Rb2AmP4O12 (I-4, #82)
functional: r²SCAN
average net Bader charge per Rb atom: 0.90 e
average net Bader charge per Am atom: 1.70 e
average net Bader charge per P atom: 3.85 e
average net Bader charge per O atom: -1.57 e

Cu5Te2S2 (C2/m, #12)
functional: r²SCAN
average net Bader charge per Cu atom: 0.39 e
average net Bader charge per Te atom: -0.14 e
average net Bader charge per S atom: -0.84 e

HfTaCAs (P-6m2)
functional: r²SCAN
average net Bader charge per Hf atom: 1.82 e
average net Bader charge per Ta atom: 1.62 e
average net Bader charge per C atom: -2.09 e
average net Bader charge per As atom: -1.34 e

Ti3NiC (Cmcm, #63)
functional: r²SCAN
average net Bader charge per Ti atom: 1.33 e
average net Bader charge per Ni atom: -1.87 e
average net Bader charge per C atom: -2.12 e

Ti4Cu3Ga2 (C2/m)
functional: r²SCAN
average net Bader charge per Ti atom: 1.07 e
average net Bader charge per Cu atom: -0.87 e
average net Bader charge per Ga atom: -0.84 e

YbMgNi4 (F-43m, #216)
functional: r²SCAN
average net Bader charge per Yb atom: 1.27 e
average net Bader charge per Mg atom: 1.55 e
average net Bader charge per Ni atom: -0.70 e

ScMg2Ga3 (P4/mmm, #123)
functional: r²SCAN
average net Bader charge per Sc atom: 1.32 e
average net Bader charge per Mg atom: 1.55 e
average net Bader charge per Ga atom: -1.47 e

La2RhAl3 (P63/mmc, #194)
functional: r²SCAN
average net Bader charge per La atom: 1.15 e
average net Bader charge per Rh atom: -2.54 e
average net Bader charge per Al atom: 0.08 e

Ca5Cu2Zn (I4/mcm, #140)
functional: r²SCAN
average net Bader charge per Ca atom: 1.22 e
average net Bader charge per Cu atom: -1.73 e
average net Bader charge per Zn atom: -2.63 e

VCrMnSi (F-43m, #216)
functional: r²SCAN
average net Bader charge per V atom: 0.78 e
average net Bader charge per Cr atom: 0.22 e
average net Bader charge per Mn atom: -0.25 e
average net Bader charge per Si atom: -0.75 e

Ba8RhAu2 (C2/m)
functional: r2SCAN+rVV10
average net Bader charge per Ba atom: 0.66 e
average net Bader charge per Rh atom: -1.97 e
average net Bader charge per Au atom: -1.58 e

ScRh4Ge6 (I-42m, #121)
functional: r²SCAN
average net Bader charge per Sc atom: 1.67 e
average net Bader charge per Rh atom: -0.75 e
average net Bader charge per Ge atom: 0.22 e

Ti2CuGa2 (P4/mbm, #127)
functional: r²SCAN
average net Bader charge per Ti atom: 1.26 e
average net Bader charge per Cu atom: -0.66 e
average net Bader charge per Ga atom: -0.93 e

TaFeCoZn (F-43m, #216)
functional: r²SCAN
average net Bader charge per Ta atom: 0.96 e
average net Bader charge per Fe atom: -0.37 e
average net Bader charge per Co atom: -0.56 e
average net Bader charge per Zn atom: -0.03 e

ZrCoNiGa (F-43m, #216)
functional: r²SCAN
average net Bader charge per Zr atom: 1.48 e
average net Bader charge per Co atom: -0.56 e
average net Bader charge per Ni atom: -0.76 e
average net Bader charge per Ga atom: -0.16 e

Ra2PoF2 (I4/mmm)
functional: r2SCAN+rVV10
average net Bader charge per Ra atom: 1.58 e
average net Bader charge per Po atom: -1.39 e
average net Bader charge per F atom: -0.88 e